Simulation summary

bare Cu(111), MoO2Cl2 adsorbed on a full inhibitor layer of pyridine (bound by pyridine → C5H4N* + ½ H2; 4.7 per nm²), less one molecule per cell,, 1.48 nm² cell | transition-state theory on r2SCAN+rVV10 (remark: not checked against measurements; the inhibitors move aside, over an unknown barrier; with estimated vibrations) | activation energy for molecular desorption from the Arrhenius equation at 400 °C: 1.58 eV | log10 of the attempt frequency for molecular desorption in s⁻¹ at 400 °C: 17.4 | log10(k_des/s⁻¹) for molecular desorption at 250 °C: 2.2 | log10(k_des/s⁻¹) for molecular desorption at 400 °C: 5.6 | log10(k_des/s⁻¹) for molecular desorption at 550 °C: 7.7
non-crystalline In-Zn oxide of metal composition In:Zn = 5:1, O atom (neighbours Zn at 1.93 Å (which has 4 O), In at 2.08 Å (5 O), In at 2.30 Å (6 O); 2.66 Å from the defect) at an O vacancy (charge +1; the missing O was bonded to 3 In; nearest metals In at 2.0 Å, In at 2.0 Å, In at 2.3 Å, Zn at 3.4 Å and Zn at 3.5 Å) | HSE06 on r2SCAN geometries (remark: a learned potential made the glass; it may ionize in a larger cell; this form is never the stable one in HSE06) | s-like net spin within the atom's PAW radius: 0.006 electrons | p-orbital spin population in the atom's PAW sphere: 0.052 electrons
bare W(100), one impact of a neutral 15 eV He atom, incident along the normal, on a line that passes 1.18 Å from W at the top and 1.37 Å from W 1.5 Å below the top, slab at 0 K, depths below the host's highest atom, negative above it | r2SCAN molecular dynamics (remark: one trajectory, not a mean) | distance from the projectile to the nearest atom at 16.3 fs: 1.62 Å | distance from the projectile to the nearest atom at 19.5 fs: 1.49 Å | distance from the projectile to the nearest atom at 29 fs: 1.26 Å | distance from the projectile to the nearest atom at 53.7 fs: 1.29 Å | distance from the projectile to the nearest atom at 118.7 fs: 1.71 Å | distance from the projectile to the nearest atom at 177.1 fs: 1.61 Å
gaseous chd, name: 1,3-cyclohexadiene | r2SCAN-D4//ωB97X-D3(BJ) | AIE: 7.72 eV
melt-quenched amorphous InGaZnO₄ (quench rate 3 K/ps), O atom (bonded to 2 Ga and 2 Zn; 3.20 Å from the defect) at interstitial H (charge -1; as H on metal; nearest metals Zn at 1.7 Å, In at 2.0 Å, Ga at 2.4 Å, Zn at 3.0 Å and Ga at 3.1 Å) | LAK on r2SCAN geometries (remark: such values missed their lab check; a learned potential made the glass; usually not the lowest form at this charge) | ¹⁷O C_Q: -2.17 MHz
wurtzite GaN with Lu on 8.33% of the cation sites, (0001) film at -2% biaxial strain, one quasi-random Ga44Lu4N48 cell, lowest unconstrained path found for polarization reversal in 48 formula units | HSE06 on r2SCAN+rVV10 geometries (remark: not checked against measurements) | ferroelectric switching energy barrier: 105.2 meV per formula unit
Si(100)-(2×1):H with one H bonded to each Si of every dimer, band of the rock of CH3 bonded to Si (mixed with the antisymmetric Si-C stretch of CH3 bonded to Si; the 3rd highest in wavenumber of 3 such; 3 modes per cell) at the reacting site after the step Si-H* + SiMe3(NMe2) → Si-SiMe3* + HNMe2, cell covering 1.2 square nanometres | GGA-PBEsol (remark: not checked against measurements; the product may have lower forms) | I_IR per cell (E ⊥ surface): 0.1 km/mol
wurtzite AlN with 8.33% Mg and 8.33% Zr on the cation sublattice, (0001) film, -1% biaxial strain, one Al₄₀Mg₄Zr₄N₄₈ SQS, single-domain | r2SCAN+rVV10 | piezoelectric tensor component e33 at fixed internal coordinates: -0.51 C/m2 | internal-strain part of the piezoelectric stress constant e33: 2.20 C/m2 | clamped-ion C33: 446 GPa